First-principles data

rhombohedral Al6Ge5 (R-3c, no. 167) / mBJ / computed maximum gap around the Fermi energy: 0.714 eV / computed HOMO-LUMO energy gap ΔEHL: 0.714 eV
In2Ga3N3As2 (Cm) / PET-OMAD-S (machine-learned potential) / bulk modulus: 103 GPa
monoclinic Rb2P2MnS6 (010) surface (P21/c, no. 14), film thickness 18.3 Å / DFT-LDA / largest local magnetic moment (spin contribution): 4.674 Bohr magnetons
orthorhombic copper germanium selenide (Imm2, no. 44), Ru(Cu), on 1 of 10 sublattice sites / SOGGA11 / DOS near EF (about ±0.4 eV): 0.285 states/eV per atom
hexagonal Sc4C2SSe (P-6m2, no. 187), P(C), on 1 of 8 sublattice sites / r2SCAN meta-GGA / DOS near EF (about ±0.4 eV): 0.150 states/eV per atom
Ti5Sn (Cmmm), (100) surface, 6.0 Å film / SOGGA / DOS near EF (about ±0.2 eV): 1.503 states/eV per atom
orthorhombic AuSn (001) surface (Pnma, no. 62), film thickness 5.6 Å / HSE06 hybrid DFT (remark: doubtful) / workfunction: 4.32 eV
SnGe (P63mc), (10-10) surface, 3.7 Å film, hydrogen-capped / r2SCAN meta-GGA / computed smallest direct gap: 1.575 eV
tetragonal AgCu4 (P4/mmm, no. 123) / r2SCAN meta-GGA / ΔHf: 0.07 eV/atom
Pd3Au3Ga2 (P-62m), (10-10) surface, 18.3 Å film / HSE06 hybrid DFT (remark: doubtful: it includes the strain energy of another functional's geometry) / γ_surf: 1.17 J m-2
monoclinic cesium tetrafluoroarsenate(III) (CsAsF4) (C2, no. 5) / PET-MAD-S 1.6 (machine-learned potential) (remark: without LO-TO splitting) / maximum zone-center phonon frequency (no LO-TO splitting): 621 cm^-1
orthorhombic Ba3Sr (001) surface (Cmcm, no. 63), film thickness 13.7 Å / r2SCAN meta-GGA / average nearest-neighbour interatomic distance: 4.239 Å / film thickness measured between the outermost atomic centers: 10.52 Å / shortest interatomic distance d_min: 4.202 Å